Calculated properties

optB86b-vdW on r²SCAN geometries gives Ga migration by the vacancy mechanism in NbB2 (P6/mmm) (on Nb's site, paired with a vacancy of Nb) (remark: not checked against measurements) a vacancy–solute binding energy, positive for attraction of 0.35 eV.
PBEsol on r²SCAN geometries predicts that vacancy-assisted Cu migration in AlRh (Pm-3m) (substitutional on the Rh site, paired with V_Rh) (remark: not checked against measurements) has a vacancy–solute binding energy, positive for attraction of 0.07 eV.
optB86b-vdW on r²SCAN geometries predicts that vacancy-assisted Bi migration in ZrC (Fm-3m) (substitutional on the C site, paired with V_C) (remark: not checked against measurements) has a vacancy–solute binding energy, positive for attraction of 0.22 eV.
RPBE on r²SCAN geometries predicts that vacancy-assisted Cu migration in Pd₂Si (P-62m) (substitutional on the Pd site, paired with V_Pd) (remark: not checked against measurements) has a vacancy–solute binding energy, positive for attraction of 0.03 eV.
r2SCAN meta-GGA gives vacancy-assisted Na migration in AlV₂C (P6₃/mmc) (substitutional on the Al site, paired with V_Al) (remark: not checked against measurements) a vacancy–solute binding energy, positive for attraction of -0.08 eV.
PBEsol on r²SCAN geometries gives vacancy-assisted Li migration in TaB₂ (P6/mmm) (substitutional on the Ta site, paired with V_Ta) (remark: not checked against measurements) a vacancy–solute binding energy, positive for attraction of -0.01 eV.
r2SCAN meta-GGA predicts that W migration by the vacancy mechanism in Ru2Al3 (I4/mmm) (on Ru's site, paired with a vacancy of Ru) (remark: not checked against measurements) has a vacancy–solute binding energy, positive for attraction of 0.22 eV.
PBEsol on r²SCAN geometries gives Si migration by the vacancy mechanism in IrAl (Pm-3m) (on Ir's site, paired with a vacancy of Ir) (remark: not checked against measurements) a vacancy–solute binding energy, positive for attraction of 0.08 eV.
optB86b-vdW on r²SCAN geometries predicts that Si migration by the vacancy mechanism in Ni2Al3 (P-3m1) (on Ni's site, paired with a vacancy of Ni) (remark: not checked against measurements) has a vacancy–solute binding energy, positive for attraction of 0.22 eV.
PBEsol on r²SCAN geometries predicts that La migration by the vacancy mechanism in ScAl (Pm-3m) (starting from La on Al's site and a vacancy of Al, whose lowest pair has La moved to Sc's site) (remark: not checked against measurements; may not be converged with the cell's size; the host rearranges differently round the pair and the lone vacancy) has a vacancy–solute binding energy, positive for attraction of 1.02 eV.
r2SCAN meta-GGA gives Os migration by the vacancy mechanism in TiSi (Pnma) (on Ti's site, paired with a vacancy of Ti, axes b < c < a) (remark: not checked against measurements) a vacancy–solute binding energy, positive for attraction of 0.58 eV.
r2SCAN meta-GGA predicts that Y migration by the vacancy mechanism in MoP (P-6m2) (on Mo's site, paired with a vacancy of Mo) (remark: not checked against measurements; a structure wasn't relaxed in its final electronic state) has a vacancy–solute binding energy, positive for attraction of 0.26 eV.